DFT results

Calculations on the (100) facet of CoCu (C2/m) (d_slab = 8.1 Å) with r²SCAN (remark: doubtful: it includes the strain energy of another functional's geometry) yield a surface energy of 1.83 J m⁻².

With PBE, we obtain for an isolated sheet of W2MoTe2SSe3 a mean NN distance of 2.542 angstrom, an out-of-plane distance between the outermost atoms of 3.880 angstrom, a unit cell dimension a of 3.369 angstrom, a unit-cell edge length b of 17.41 angstrom, an average distance from S to its 3 nearest neighbors of 2.421 angstrom and an average distance from Te to its 3 nearest neighbors of 2.731 angstrom.

With PBE, we obtain for the (100) facet of TaNbP2 (Imm2) (d_slab = 8.3 Å) a surface energy of 2.72 J m⁻².

Calculations on S substituting for Se (6-fold site) in Ba2Bi2O2Se3 (C2/m) (site fraction 1/9) with PBEsol yield a substitutional energy of 0.01 eV.